## trigonal lithium hexafluorozirconate
r2SCAN+rVV10 results
formation enthalpy: -3.73 eV/atom

## rhombohedral CuPbI$_3$ (#160)
r2SCAN+rVV10 results
formation enthalpy: -0.46 eV/atom

## orthorhombic Pb$_2$Pd$_2$Ge (#58)
r2SCAN+rVV10 results
formation enthalpy: -0.29 eV/atom

## tetragonal InPt$_5$P (#123)
r²SCAN results
formation enthalpy: -0.51 eV/atom

## orthorhombic IrThGe$_2$ (#63)
r²SCAN results
formation enthalpy: -0.85 eV/atom

## orthorhombic Zn$_2$BaO$_3$ (#71)
r²SCAN results
formation enthalpy: -2.03 eV/atom

## trigonal SnBaI (#164)
vdW-DF-cx results
formation enthalpy: -1.18 eV/atom

## hexagonal IrKB (#194)
r²SCAN results
formation enthalpy: -0.10 eV/atom

## RbLuSnO4 (Pnma)
r²SCAN results
formation enthalpy: -2.51 eV/atom

## SrYSi4N7 (P63mc)
r²SCAN results
formation enthalpy: -1.47 eV/atom

## hexagonal Al$_3$Ga$_3$UTh (#187)
r²SCAN results
formation enthalpy: -0.41 eV/atom

## hexagonal Pd$_6$Y$_3$Gd$_7$ (#189)
r²SCAN results
formation enthalpy: -0.62 eV/atom